Calculated properties

We ran r2SCAN+rVV10 on C24H38N8O8 [P-1] and found that its volume per atom is 9 A^3/atom.
When Ca2Ti6O11N2 [Cm] is calculated with r2SCAN, the volume per atom is 12 A^3/atom.
We ran r2SCAN+rVV10 on C10H15ClN4O4 [P21] and found that its volume per atom is 9 A^3/atom.
When CaNiAuSi2 [I-4m2] is calculated with r2SCAN, the volume per atom is 17 A^3/atom.